compound	case	functional	remark	Ga 2p core-level shift (CLS) from the mean Ga binding energy in the pristine film [eV]
amorphous InGaZnO4 generated with a cooling rate of 270 K/ps	Ga atom (neighbours O at 1.80, 1.82 and 1.91 Å; H at 1.63 Å; nearest metal Zn at 3.13 Å; 1.63 Å from the defect) at an O vacancy holding two H (charge 0; as two H on metals; the missing O was bonded to 2 Ga and 1 Zn; nearest metals Zn at 1.8 Å, Ga at 2.0 Å, Ga at 2.2 Å, In at 3.6 Å and Zn at 3.7 Å)	r²SCAN ΔSCF	not checked against measurements; a learned potential made the glass; includes a lasting rearrangement of the glass	0.08